Calculated properties

r2SCAN gives RuRh2Pt (space group I-4m2) a 450 nm reflectance of 77 %, a 550 nm reflectance of 78 %, a 633 nm reflectance of 78 % and a 650 nm reflectance of 79 %.
r2SCAN gives MnPt2Au (space group I4/mmm) a 450 nm reflectance of 66 %, a 550 nm reflectance of 65 %, a 633 nm reflectance of 59 % and a 650 nm reflectance of 59 %.
r2SCAN gives Sc4SnCSb (space group Cmcm) a 450 nm reflectance of 42 %, a 550 nm reflectance of 44 %, a 633 nm reflectance of 45 % and a 650 nm reflectance of 45 %.
r2SCAN gives Pd4Cu5 (space group I4/mmm) a 450 nm reflectance of 54 %, a 550 nm reflectance of 60 %, a 633 nm reflectance of 66 % and a 650 nm reflectance of 67 %.
r2SCAN gives BaAu2Ga3 (space group P6/mmm) a 450 nm reflectance of 60 %, a 550 nm reflectance of 66 %, a 633 nm reflectance of 68 % and a 650 nm reflectance of 69 %.
r2SCAN gives Sr2Zn2Al (space group Immm) a 450 nm reflectance of 53 %, a 550 nm reflectance of 64 %, a 633 nm reflectance of 63 % and a 650 nm reflectance of 62 %.
r2SCAN gives Cu3ZnTe4 (space group P-43m) a 450 nm reflectance of 14 %, a 550 nm reflectance of 8 %, a 633 nm reflectance of 56 % and a 650 nm reflectance of 65 %.
r2SCAN predicts that Hf6SnC (space group R-3) has a 450 nm reflectance of 46 %, a 550 nm reflectance of 48 %, a 633 nm reflectance of 52 % and a 650 nm reflectance of 51 %.
r2SCAN predicts that MgPd5Se (space group P4/mmm) has a 450 nm reflectance of 53 %, a 550 nm reflectance of 58 %, a 633 nm reflectance of 66 % and a 650 nm reflectance of 67 %.
r2SCAN predicts that SrMgGe (space group P-62m) has a 450 nm reflectance of 54 %, a 550 nm reflectance of 57 %, a 633 nm reflectance of 60 % and a 650 nm reflectance of 61 %.
r2SCAN predicts that CaPd6Sb (space group P4/mmm) has a 450 nm reflectance of 56 %, a 550 nm reflectance of 59 %, a 633 nm reflectance of 60 % and a 650 nm reflectance of 60 %.
r2SCAN gives TiNi2Ir (space group P4/mmm) a 450 nm reflectance of 68 %, a 550 nm reflectance of 68 %, a 633 nm reflectance of 67 % and a 650 nm reflectance of 66 %.